Calculated properties

* orthorhombic YTcB2(011) surface [No. 62]: r2SCAN work function 2.33 eV
* tetragonal NdCdPO [No. 129], temperature: 300: Boltzmann equation in r²SCAN mean lattice thermal conductivity at 300 K by the Boltzmann equation in r2SCAN 5.83 W/(m K), lattice thermal conductivity in r2SCAN at 300 K in the worst direction 2.97 W/(m K), ratio of the lattice thermal conductivity in r2SCAN at 300 K in the best direction to that in the worst 2.4, mean width of the phonons, as a share of their frequency, in r2SCAN at 300 K 2.5 %, share of the lattice thermal conductivity that is tunnelling between modes at 300 K by the Boltzmann equation in r2SCAN 2.11 %
* hexagonal ZnMoN2 [No. 186]: r²SCAN+rVV10 density 7.54 g/cm³, energy above competing phases -6 meV/atom, cohesive energy 4.81 eV/atom
* tetragonal LiBe2BO4 [No. 82]: HSE06 calculated band gap 8.52 eV
* orthorhombic LaGaGeO5(201) surface [No. 55]: r2SCAN surface energy 1.07 J/m²
* trigonal Cd2AsI [No. 156]: r²SCAN+rVV10 density 5.36 g/cm³, energy above competing phases 73 meV/atom, cohesive energy 2.09 eV/atom
* Fe3Ge2O8 [Cmce]: r²SCAN+U net magnetic moment 0.00 μB per atom
* cubic Al7Si [No. 225]: r2SCAN density 2.89 g/cm³, energy above competing phases 76 meV/atom, cohesive energy 3.65 eV/atom, states at Fermi level 0.39 per eV per atom